rhombohedral Sc4SbS3 (R-3m) was studied in r²SCAN+rVV10, where its D_calc equals 4.30 g/cc, its E_hull (compound itself excluded from the hull) equals 51 meV per atom, its cohesive energy of the solid equals 5.47 eV per atom and its DOS at the Fermi level equals 0.48 per eV per atom.

Within G0W0 with spin-orbit coupling, orthorhombic Mg2ZnSe2S (Cmc21) is found to have a theoretical electronic band gap of 4.24 eV.

Within HSE, orthorhombic Sc2TeS2 (Immm) is found to have a theoretical electronic band gap of 1.65 eV.

ZrAu3 (Pmmn) was studied in r²SCAN, where its heat of formation equals -0.55 eV per atom.

orthorhombic Hf2ZrNi4Si4 (Immm) was studied in r²SCAN, where its shear modulus μ equals 122 GPa and its modulus of elasticity equals 301 GPa.

Ta2ReB2 (P4/mbm) was studied in r²SCAN, where its net spin moment equals 0.00 μB per atom.

Within r²SCAN, TiFe14Al (Cmmm) is found to have an elongation of the equilibrium crystal shape of 1.03, a particle flatness (Wulff model) of 1.025, an area-weighted mean surface energy from the Wulff construction of 2.45 J/m^2, a nanoparticle formation energy (size 5 nm) of 0.150 eV per atom and a sphericity (Wulff construction) of 0.97.

Within r²SCAN+rVV10, a (20-21) slab of hexagonal Rh2BiSb (P-6m2) is found to have a γ_surf of 1.32 J/m^2.

Ti2NiSi2 (C2/m) was studied in r²SCAN, where its volume per atom equals 13.8 Å3/atom.

A (20-1) slab of monoclinic Mn5Fe5Ga2 (C2/m) was studied in r²SCAN, where its γ_surf equals 1.83 J/m^2.

Within r²SCAN, Sr3AsN (Pm-3m) is found to have a net spin moment of 0.00 μB per atom.

Within r²SCAN, monoclinic Pb5Bi2S8 (C2/m) is found to have a theoretical minimum direct band gap of 0.91 eV.

orthorhombic TaIr2Te2 (Pbam) was studied in r²SCAN+rVV10, where its volume per atom equals 21.5 Å3/atom.

Within DD-r²SCANH with spin-orbit coupling, ordered chalcopyrite ZnSnP2 is found to have a minimum direct energy gap less the fundamental gap with the dielectric-dependent hybrid DD-r²SCANH of 0.00 eV.

Within G₀W₀@r²SCAN, tetragonal Lu2Be2SiO7 (P-421m) is found to have a theoretical Eg (G0W0) of 7.80 eV.

monoclinic Sr9Cu2Zn4O14 (C2/m) was studied in HSE, where its theoretical electronic band gap equals 3.60 eV.